The recoil ejection of SiCl from the surface of hydrogen-terminated silicon (100)-(2×1) with singly capped dimer atoms and 3.4 × 10¹⁴ cm⁻² of chlorine in place of hydrogen (center-of-mass impulse on SiCl along the outward normal, with its Si atom 1.96 Å below the highest atom and 3 Si-Si bonds to the substrate, cell area 1.18 nm², T = 0 K) was studied in RPBE on r2SCAN geometries (remark: the same calculation in r2SCAN missed its lab check on differences between elements' cohesive energies), where its single-point removal energy of neutral SiCl with no geometry optimization equals 5.49 eV.